{"formula": "a-SiO2 (4.1 OH/nm²)", "case": "reaction O-H* + HfCp(NMe2)3 → O-Hf(C5H5)(NMe2)2* + HNMe2 (HfCp(NMe2)3 = (cyclopentadienyl)tris(dimethylamido)hafnium) at a full inhibitor layer of bis(dimethylamino)dimethylsilane (bound by SiMe2(NMe2)2 + H* → SiC4H12N* + C2H7N; 2.1 per nm²), 1.45 nm² periodic slab, gas held at 10 Pa", "xc": "transition-state theory on r²SCAN+rVV10", "remark": "not checked against measurements; an unconfirmed saddle; includes a rearrangement of the surface; one patch of a glass that a learned potential made; the slab has a lower form; with estimated vibrations", "log10 of the net rate per site in s⁻¹, ignoring competing reactions (150 °C)": -4.8, "log10 of the net rate per site in s⁻¹, ignoring competing reactions (250 °C)": -4.9, "log10 of the net rate per site in s⁻¹, ignoring competing reactions (350 °C)": -5.0}